First-principles data

low-density a-InGaZnO4 (ρ = 4.75 g/cm³), O atom (bonded to 1 In, 1 Ga and 1 Zn; 3.78 Å from the defect) at an O vacancy (charge +2; the missing O was bonded to 3 In; nearest metals In at 2.2 Å, In at 2.3 Å, In at 2.6 Å, Ga at 3.3 Å and Zn at 3.7 Å)
functional: HSE06 on r2SCAN geometries
remark: such values missed their lab check; a learned potential made the glass; includes a lasting rearrangement of the glass
quadrupole coupling C_Q of ¹⁷O: 4.00 MHz

amorphous In-Ga-Zn-O (In:Ga:Zn = 2:1:1), O atom (bonded to 3 In and 1 Zn at 2.00 to 2.31 Å), non-defective cell, melt-quench realization 2
functional: r2SCAN with semicore states
remark: such values missed their lab check; a learned potential made the glass
quadrupole coupling C_Q of ¹⁷O: -1.73 MHz

amorphous In-Ga-Zn oxide (In:Ga:Zn = 5:1:6), O atom (bonded to 2 In and 1 Ga; 3.64 Å from the defect) at interstitial H (charge +1; as a hydroxyl; nearest metals Zn at 2.2 Å, Zn at 2.5 Å, In at 2.6 Å, In at 2.7 Å and Ga at 2.9 Å)
functional: r²SCAN
remark: such values missed their lab check; a learned potential made the glass
quadrupole coupling C_Q of ¹⁷O: 4.77 MHz
field-gradient asymmetry η: 0.66

amorphous-phase In2O3, O atom (bonded to 4 In; 3.04 Å from the defect) at interstitial H (charge -1; as H on metal; nearest metals In at 1.9 Å, In at 2.0 Å, In at 2.8 Å, In at 2.8 Å and In at 3.1 Å)
functional: r²SCAN
remark: such values missed their lab check; a learned potential made the glass; usually not the lowest form at this charge; includes a lasting rearrangement of the glass
quadrupole coupling C_Q of ¹⁷O: -2.32 MHz
field-gradient asymmetry η: 0.18

amorphous In-Ga-Zn-O (In:Ga:Zn = 3:1:1), O atom (bonded to 2 In and 1 Zn; 2.57 Å from the defect) at interstitial H (charge -1; as H on metal; nearest metals In at 1.8 Å, Zn at 1.9 Å, Ga at 2.7 Å, In at 2.9 Å and In at 3.3 Å)
functional: LAK on r2SCAN geometries
remark: such values missed their lab check; a learned potential made the glass; usually not the lowest form at this charge
quadrupole coupling C_Q of ¹⁷O: 4.81 MHz